The Au_Si–N_Si complex in diamond cubic Si [Fd-3m] (charge 0, spin 1, about C3v symmetry, nucleus: Si with 4 Si at 2.35 to 2.36 Å, 7.7 Å from the atom with the most spin, mean of 6 alike) was studied in HSE06 (remark: the ground state is unsure; the isotropic part lacks core polarization), where its principal ²⁹Si hyperfine value (smallest in size) equals -2.75 MHz, its principal ²⁹Si hyperfine value (middle in size) equals -2.86 MHz and its principal ²⁹Si hyperfine value (largest in size) equals -5.94 MHz.